DFT results

isotropic Eliashberg theory in r²SCAN run on Pr4GaSe3 (Pm-3m) finished: r2SCAN superconducting transition temperature from isotropic Eliashberg theory including any spin-orbit correction = 0.0 K
G0W0 from r²SCAN run on Heusler Pd2ZrAl (Fm-3m) finished: G0W0 quasiparticle lifetime of electrons 2 eV above the Fermi level = 6.0 fs, electron IMFP at 2 eV (G0W0) = 2.02 nm, electron IMFP at 5 eV (G0W0) = 1.1 nm, G0W0 hole lifetime at 2 eV = 5.0 fs, hole IMFP at 2 eV (G0W0) = 2.9 nm